alpha-quartz SiO2, C-P pair (C_{Si}–P_{Si}), charge 0, spin 1/2, about C1 symmetry, nucleus: O with 2 Si at 1.60 Å, 2.89 Å from the atom with the most spin | DD-PBE0 on HSE06 geometries (remark: this charge is never the stable one) | isotropic part of the ¹⁷O hyperfine tensor: -19.8 MHz | uniaxial hyperfine constant b of the oxygen-17 nucleus (A∥ = a + 2b): -2.69 MHz | ¹⁷O quadrupolar coupling constant CQ: -5.63 MHz | net spin within the atom's Voronoi cell: 0.026 electrons
HfO2 [Pca21, no. 29], oxygen divacancy (V_{O}–V_{O}), charge -1, spin 1/2, on the O site with 4 Hf at a mean 2.18 Å and the O site with 4 Hf at a mean 2.18 Å, about C1 symmetry, nucleus: O with 3 Hf at 2.02 to 2.16 Å, 3.59 Å from the atom with the most spin | HSE06 (remark: this charge is never the stable one; the electron may be partly the host's own) | isotropic part of the ¹⁷O hyperfine tensor: -12.3 MHz | uniaxial hyperfine constant b of the oxygen-17 nucleus (A∥ = a + 2b): -2.97 MHz | ¹⁷O quadrupolar coupling constant CQ: 1.92 MHz | quadrupolar asymmetry parameter ηQ: 0.46 | net spin within the atom's Voronoi cell: 0.042 electrons | spin-up minus spin-down s occupation in the atom's PAW sphere: 0.001 electrons